First-principles data

| crystal | symmetry | system | functional | remark | result | expt. |
|---|---|---|---|---|---|---|
| orthorhombic ordered Mo0.5W0.5B4 | Pmmm, no. 47 | 1 + 1 superlattice | PBEsol | - | E_form -0.19 eV/atom | - |
| Rb2Li2SeS | P21/m | 2 + 2 superlattice | PET-OMat-S (machine-learned potential) | - | volume 25.7 Å³/atom | - |
| gallium telluride | - | atomically thin sheet | PBE0@PBE | - | VBM depth below vacuum 6.07 eV | - |
| tetragonal SnSi2 | I4_1/amd, no. 141 | - | GFN1-xTB (tight binding) | - | elastic tensor component C44 37.33 GPa; Poisson's ratio (Voigt–Reuss–Hill average) 0.320; empirical Vickers hardness estimate 4.743 GPa; speed of sound (longitudinal, polycrystalline) 5.539 km s⁻¹; transverse wave speed c_T in a polycrystalline solid 2.849 km s⁻¹; θ_D from the mean sound velocity 324.8 K | - |
| boron phosphide | - | atomically thin sheet, two layers, parallel, B over B | r2SCAN+rVV10 | - | cell parameter a 3.198 Å; mean nearest-neighbour (NN) spacing 1.847 Å; out-of-plane distance between the outermost atoms 4.164 Å; center-to-center interlayer distance 4.162 Å | - |
| tetragonal ordered Ba0.5Sr0.5F2 | P4/nmm, no. 129 | 2 + 2 superlattice | PBE | - | volume 18.6 Å³/atom | - |
| Si6GeCSn4 | Pc | 2 + 2 superlattice | LAK | - | electronic density of states near the Fermi level (within about 0.4 eV) 0.221 states/eV per atom | - |
| monoclinic PdBrCl | P2/c, no. 13 | 2 + 2 superlattice | LDA | doubtful: it includes the strain energy of another functional's geometry | E_form -0.57 eV/atom | - |
| NiCuIn | P3m1 | - | PW91 | - | theoretical E_g 0.00 eV | - |
| gallium selenide | - | atomically thin sheet | PBE+D3(BJ) | - | VBM depth below vacuum 5.86 eV | - |
| HfCoNi | Imma | 1 + 1 superlattice | optB88-vdW | - | net magnetization 0.00 Bohr magnetons per atom | - |
| AgGaTe2 | P3m1 | - | PBEsol | - | E_form -0.14 eV/atom | AgGaTe2 (I-42d): formation enthalpy = -119.6 kJ/mol, or -0.3099 eV/atom (298 K, EMF) |
| tetragonal zinc oxide | P4/nmm, no. 129 | - | LDA | doubtful | electronic density of states near the Fermi level (within about 0.4 eV) 0.054 states/eV per atom | - |
| trigonal InBN2 | P3m1, no. 156 | - | PW91 | doubtful: the cell is unstable against strain in DFT | elastic tensor component C11 -135.5 GPa; elastic tensor component C12 465.1 GPa; elastic tensor component C13 99.02 GPa; elastic tensor component C33 502.3 GPa; elastic tensor component C44 43.00 GPa | - |
| monoclinic RuFeSiP | Pm, no. 6 | 1 + 1 superlattice | PBEsol | - | E_form -0.63 eV/atom | - |
| tetragonal Ga2In4Sb3As3 | P-4m2, no. 115 | 1 + 1 superlattice | PET-OMat-S (machine-learned potential) | - | isotropic shear modulus μ (Hill approximation) 22.92 GPa; isotropic Young's modulus in the Voigt–Reuss–Hill (VRH) scheme 58.66 GPa; Poisson's ratio (Voigt–Reuss–Hill average) 0.280; empirical Vickers hardness estimate 3.461 GPa; speed of sound (longitudinal, polycrystalline) 3.752 km s⁻¹; transverse wave speed c_T in a polycrystalline solid 2.075 km s⁻¹ | - |